According to HSE06 hybrid DFT, LiCuSiS3 (Cc) has a calculated minimum direct band gap of 3.10 eV. According to r2SCAN meta-GGA, the (130) surface of Zr3Fe2Ge2Si (Cmcm) has a surface energy of 1.56 J/m2. According to r2SCAN meta-GGA, the (213) FeCoAl2 surface (No. 139) has a surface energy of 2.33 J/m2. At the HSE06 hybrid DFT level, Mg5Mn2Fe3H20 (No. 146) shows a calculated band-gap energy of 3.39 eV. At the HSE06 hybrid DFT level, VSbO2F6 (Amm2) shows a calculated band-gap energy of 4.79 eV. According to r2SCAN meta-GGA, the (010) Rb4Fe16GeTe19 surface (No. 5) has a surface energy of 0.05 J/m2. At the DD-RSH-CAM with spin-orbit coupling level, GeTe (No. 186) shows a calculated band-gap energy of 1.22 eV. As measured, GeTe (amorphous) has an optical gap of 0.7 eV (amorphous). At the r2SCAN meta-GGA level, Hf2Ge2SbTe (No. 99) shows a calculated band-gap energy of 0.00 eV. At the r2SCAN+rVV10 level, the (100) surface of KLiMgTe2 (I-4m2) (against: InP) shows a depth of the valence band maximum below the vacuum level in semilocal DFT of 5.06 eV and a semilocal EA of 2.25 eV. According to r2SCAN meta-GGA, Pd3PtGa2Al3 (R3m) has a modulus of elasticity in shear of 39 GPa and an E-modulus of 107 GPa. At the GW (G0W0 from r2SCAN) level, cubic K2Sn2O3 (start: r²SCAN) shows a calculated band-gap energy of 2.48 eV. At the r2SCAN meta-GGA level, the (10-12) Al3TaN4 surface (No. 194) shows a surface energy of 2.47 J/m2.